First-principles data

1. chromium nitride (I4/mmm, No. 139), +0.75% [110]/[001] shear strain: DFT-PBE (remark: doubtful) density of states N(E) averaged over approximately E<sub>F</sub> ± 0.4 eV 0.503 states/eV per atom